crystal	symmetry	system	theory	remark	result
Ir(111) with one fcc-bound O atom per four top-layer Ir atoms (2×2 periodicity)	-	S atom (in OS; bonded to O, and to O and Ir of the surface) of reacted SOCl2 (split into ClOS (on Ir and O) and Cl (on Ir)), at a coverage of 0.98/nm²	r2SCAN+rVV10	other products may be lower	bond length S-O 1.43 Å; bond length S-O (to the surface) 1.50 Å; bond length S-Ir (to the surface) 2.18 Å; height above the adsorbate-free surface's top heavy atom 0.9 Å
alpha-quartz SiO2	P3221	Ga on Si's site next to S on O's site, charge +1, C1 symmetry	HSE06 at r2SCAN's lattice	-	bond length S-O (at the defect) 1.634 Å